AlMg (No. 123), (100)-oriented surface by r²SCAN => WF 3.93 eV